MgNiCo3O8 in R3m
functional: r²SCAN+U
remark: the magnetic order is undecided
net magnetic moment μ: 0.00 Bohr magnetons per atom

BaLaMnFeO6 in I-4
functional: r2SCAN
D_calc: 6.70 g/cm3
energy relative to the most stable decomposition products: 36 meV atom⁻¹
cohesion energy: 5.76 eV atom⁻¹

Ag2SrSnS4 in I222
functional: HSE06
cell volume per atom: 24.3 Å3/atom

CaPbF6 in Fm-3m
functional: G0W0 with spin-orbit coupling
calculated energy band gap: 8.47 eV